DFT results

Q: What does revPBE0 give for Ba3Br2Cl4 (Amm2)?
A: The calculated band gap is 6.48 eV.

Q: What does HSE06+D3(BJ) give for ordered HfS<sub>0.25</sub>Se<sub>1.75</sub> (P3m1)?
A: The calculated band gap is 1.17 eV.

Task: estimate the DSH+SOC result for YInSe<sub>2</sub> (R3m).
Answer: calculated band gap 1.21 eV

Q: What does r2SCAN+rVV10 give for Sr<sub>2</sub>P<sub>2</sub>O<sub>2</sub>S<sub>3</sub> (C2/m)?
A: The calculated band gap is 1.17 eV.

Q: What does HSE06 give for ordered InTe<sub>0.5</sub>S<sub>0.5</sub> (Pmn2<sub>1</sub>) (uniaxially strained by +2% along [001], zero transverse strain)?
A: The calculated band gap is 1.74 eV.

Q: What does SCAN+rVV10 give for Al<sub>2</sub>AgRuTi<sub>2</sub> (P-6m2, no. 187)?
A: The calculated band gap is 0.00 eV.

Task: estimate the HSE06 result for CaTlInBr<sub>4</sub> (Cm).
Answer: calculated band gap 3.65 eV

Q: What does r2SCAN+D3(BJ) give for CdGeBi<sub>2</sub> (I-42d)?
A: The calculated band gap is 0.00 eV.

Task: estimate the DD-PBE0 result for NbSe2IBr (P-1).
Answer: calculated band gap 1.90 eV

Task: estimate the PBEsol+D3 result for ZnSe.
Answer: calculated band gap 1.09 eV
In experiments on ZnSe (F-43m), the band gap is 2.6 eV (300 K).

Task: estimate the r2SCAN result for Si<sub>5</sub>C<sub>3</sub> (Amm2) (remark: doubtful: it relaxed to a cell whose proportions differ from the given one's by over 8%).
Answer: calculated band gap 0.00 eV

Task: estimate the GW (G₀W₀@HSE06) result for GaVO<sub>4</sub> (C2/m) (keeping the AlVO<sub>4</sub> lattice).
Answer: calculated band gap 4.39 eV